Q: What does r2SCAN+rVV10 give for monoclinic Cd4S4HCl (space group P21/m, #11)?
A: The average volume per atom is 24 Å³/atom.

Q: What does DFT-r2SCAN give for Hf5Nb4C6 (space group C2/m)?
A: The crystallographic density Dx is 10.67 g/cm3, the energy above the lowest-energy combination of other phases is 33 meV per atom, the cohesive energy of the solid is 7.70 eV per atom and the Fermi-level density of states is 0.25 per eV per atom.

Task: estimate the r2SCAN+rVV10 result for orthorhombic Rh2Y2NaO7 (space group Cmc21, #36).
Answer: E_f -2.3 eV per atom

Q: What does DFT-r2SCAN give for orthorhombic BeNi2B3 (space group Cmcm, #63)?
A: The K0 is 227 GPa.

Q: What does DFT-r2SCAN give for CsCuZrS3 (space group Cmcm) (elements: metals)?
A: The formation energy of the most stable exchange antisite pair is 2.18 eV.

Q: What does r2SCAN+rVV10 give for Cs6GaAl3As2Se6 (space group P21)?
A: The crystallographic density Dx is 4.25 g/cm3, the energy above the lowest-energy combination of other phases is 54 meV per atom and the cohesive energy of the solid is 3.47 eV per atom.

Task: estimate the DFT-HSE06 result for orthorhombic HfCs2O3 (space group Cmcm, #63).
Answer: E_f -2.5 eV per atom

Q: What does DFT-r2SCAN give for the (110) facet of cubic Be2CuIr (space group Fm-3m, #225)?
A: The work function is 5.1 eV.

Q: What does DFT-r2SCAN give for rhombohedral Al3LaC3 (space group R3m, #160)?
A: The crystallographic density Dx is 4.47 g/cm3, the energy above the lowest-energy combination of other phases is 60 meV per atom and the cohesive energy of the solid is 5.61 eV per atom.

Task: estimate the DFT-r2SCAN result for the (100) facet of cubic WCaBa2O6.
Answer: surface energy 1.1 J/m2

Q: What does DFT-r2SCAN give for the point defect V_Mn^0 in L10 PtMn?
A: The change in total supercell magnetisation on introducing a vacancy is 4.92 μB.

Q: What does r2SCAN+rVV10 give for rhombohedral Pb2Li2TeSe2 (space group R-3m, #166)?
A: The E_f is -0.9 eV per atom.

Q: What does r2SCAN+rVV10 give for CsNb3Sb3 (space group P-3m1)?
A: The E_f is -0.4 eV per atom.

Q: What does DFT-r2SCAN give for the (001) surface of Li2CuAsS4 (space group I-4)?
A: The surface energy is 0.5 J/m2.

Q: What does r2SCAN+rVV10 give for PtRuTe4 (space group P21/c)?
A: The K0 is 111 GPa.

Q: What does r2SCAN, against HSE06's band edges give for the point defect N_O in cubic Y3Sb5O12 (space group I-43m, #217)?
A: The acceptor level above the VBM is 1.16 eV and the N defect level depth (deepest level) is 1.16 eV.

Task: estimate the DD-r2SCANH with spin-orbit coupling result for monoclinic Ca3Ba3Li8Si4N12 (space group P2, #3).
Answer: computed band-gap energy 3.7 eV

Q: What does r2SCAN+rVV10 give for the (001) surface of Ba6PtBi2 (space group Immm)?
A: The surface energy is 0.4 J/m2.

Q: What does r2SCAN+U+rVV10 give for the (11-1) surface of Cu(HSO4)2 (space group P21/c)?
A: The surface energy is 0.3 J/m2.

Q: What does DFT-PBEsol give for NbZnAlGe (space group I-4m2)?
A: The average volume per atom is 15 Å³/atom.

Task: estimate the r2SCAN+rVV10 result for triclinic SnI4O12 (space group P-1, #2).
Answer: E_f -0.6 eV per atom

Q: What does DFT-r2SCAN give for orthorhombic ordered In0.25Ga0.75N (space group Pmc21, #26)?
A: The net spin moment is 0.0 μ_B/atom.

Q: What does DFT-r2SCAN give for hexagonal Hf2AlSbN2 (space group P63/mmc, #194)?
A: The G is 87 GPa and the E-modulus is 226 GPa.

Task: estimate the DFT-r2SCAN result for cubic GdLi3N2 (space group Ia-3, #206).
Answer: E_f -0.9 eV per atom